Calculations on the (100) surface plane of Ca1 Sr5 Zn6 (Cmmm) (8.0 Å thick film) with HISS yield a calculated bandgap energy of 0.00 eV.
Calculations on the (110) surface of Nb5Cr4Al (P4/mmm) (8.8 Å film) with hybrid DFT (HSE06) yield a calculated bandgap energy of 0.00 eV.
Calculations on the (100) surface of LaSnSe (P4/nmm) (8.4 Å film) with BEEF-vdW yield a calculated bandgap energy of 0.00 eV.
With r2SCAN+SOC, we obtain for the (110) surface plane of Pt4 V1 (I4/m) (8.7 Å thick film) a calculated bandgap energy of 0.00 eV.